Computed values

YMg(110) [Pm$\bar{3}$m]/GaN(110) [F$\bar{4}$3m] interface | r2SCAN+rVV10 with HSE06 band edges (remark: this method failed a lab check: a barrier's change between two metals on one substrate) | electron barrier 0.957 eV | hole barrier 2.05 eV
HfSi2 on Ge(111) | r2SCAN with HSE06 band edges | electron barrier 0.544 eV | hole barrier 0.108 eV
Ti(10$\bar{1}$0) [P6$_3$/mmc]/TlBr(110) [Pm$\bar{3}$m] interface | r2SCAN+rVV10 with HSE06 band edges (remark: this method failed a lab check: a barrier's change between two metals on one substrate) | electron barrier 0.368 eV | hole barrier 1.48 eV
Fm-3m TiN(100) on P-31m BaSb2O6(11-20) | r2SCAN+rVV10 with HSE06 band edges (remark: this method failed a lab check: a barrier's change between two metals on one substrate) | electron barrier 1.21 eV | hole barrier 3.65 eV
Cu(100) [Fm$\bar{3}$m]/NaI(100) [Fm$\bar{3}$m] interface | r2SCAN+rVV10 with HSE06 band edges (remark: this method failed a lab check: a barrier's change between two metals on one substrate) | electron barrier 1.72 eV | hole barrier 2.75 eV
LaZn$_5$(0001) [P6/mmm]/SiGe(110) [F$\bar{4}$3m] interface | r2SCAN+rVV10 with HSE06 band edges (remark: this method failed a lab check: a barrier's change between two metals on one substrate) | electron barrier 0.775 eV | hole barrier 0.233 eV
Co(0001) [P6$_3$/mmc]/GaP(111)A [F$\bar{4}$3m] interface, lattice match 2 | r2SCAN+rVV10 with HSE06 band edges (remark: this method failed a lab check: a barrier's change between two metals on one substrate) | electron barrier 1.65 eV | hole barrier 0.567 eV
interface between Zr(0001) and rhombohedral oxyfluoride-type YOF(0001) | r2SCAN+rVV10 with HSE06 band edges | electron barrier 1.85 eV
Fm-3m Au(100) on Fd-3m Ge(100) | r2SCAN+rVV10 with HSE06 band edges (remark: this method failed a lab check: a barrier's change between two metals on one substrate) | electron barrier 0.639 eV | hole barrier 0.0321 eV [experiment: Au on Ge: Schottky barrier for electrons 0.59 eV (300 K, n-type), Schottky barrier for holes 0.07 eV (interface Fermi level above valence-band maximum)]
Fm-3m AcH2(111) on Fm-3m LiCl(100) | r2SCAN+rVV10 with HSE06 band edges (remark: this method failed a lab check: a barrier's change between two metals on one substrate) | electron barrier 2.28 eV | hole barrier 5.62 eV
Ni(111) [Fm$\bar{3}$m]/MgBr$_2$(0001) [P$\bar{3}$m1] interface | r2SCAN+rVV10 with HSE06 band edges (remark: this method failed a lab check: a barrier's change between two metals on one substrate) | electron barrier 1.19 eV | hole barrier 4.27 eV
Ti$_2$AlN(10$\bar{1}$0) [P6$_3$/mmc]/BAs(110) [F$\bar{4}$3m] interface | r2SCAN+rVV10 with HSE06 band edges (remark: this method failed a lab check: a barrier's change between two metals on one substrate) | electron barrier 1.14 eV | hole barrier 0.611 eV
amorphous Al0.8P0.2O1.7 on GaN | r2SCAN with hybrid band edges (remark: a learned potential made the glass; this method failed a lab check: barrier for electrons) | electron barrier 3.42 eV
YSi$_2$(001) [I4$_1$/amd]/CaO(100) [Fm$\bar{3}$m] interface | r2SCAN+rVV10 with HSE06 band edges (remark: this method failed a lab check: a barrier's change between two metals on one substrate) | electron barrier 1.18 eV | hole barrier 4.13 eV
Pnma Cr3C(011) on F-43m ZnS(110) | r2SCAN+rVV10 with HSE06 band edges (remark: this method failed a lab check: a barrier's change between two metals on one substrate) | electron barrier 1.06 eV | hole barrier 2.34 eV
In(110) [I4/mmm]/RbI(100) [Fm$\bar{3}$m] interface, lattice match 2 | r2SCAN+rVV10 with HSE06 band edges (remark: this method failed a lab check: a barrier's change between two metals on one substrate) | electron barrier 2.05 eV | hole barrier 2.55 eV